We ran PBEsol on the (1 0 1) surface plane of TiSb₂ (I4/mcm) (film thickness 4.3 Å) and found that its work function is 4.51 eV.